Computed values

r2SCAN-L gives ZnNiPt$_{2}$ (space group Pmmm, no. 47) (spins ferromagnetic) a density of states within about 0.4 eV of the Fermi level of 0.819 states/eV per atom, a spin polarisation near the Fermi level of -54.71 % and a largest spin moment on one atom of 0.878 μB. hybrid DFT (HSE06) predicts that HgLi$_{2}$SiS$_{2}$Se$_{2}$ (space group Fmm2, no. 42) has a computed band gap of 2.30 eV.